Within PW91, C3Si5 (P3m1) is found to have a calculated band gap of 0.00 eV. Within r2SCAN+D3(BJ), Al$_4$AsN$_3$ (P3m1) is found to have a mean nearest-neighbour distance of 2.002 Å, an a of 3.111 Å and a first-shell ⟨d⟩ at the As site of 2.690 Å. Within MACE-MPA-0 (machine-learned potential), CrTaO$_4$ (chromium tantalate) (Cmmm) is found to have a cell volume per atom of 11.3 Å3/atom. Within LDA, Al$_5$As$_2$PSb$_2$ (Cm) is found to have a cell volume per atom of 24.1 Å3/atom.